DFT results

| compound | symmetry | functional | calculated largest gap near EF [eV] | calculated highest occupied to lowest unoccupied eigenvalue gap [eV] |
|---|---|---|---|---|
| B5PAs2Sb2 | #44 | r²SCAN+D3(BJ) | 0.482 | 0.482 |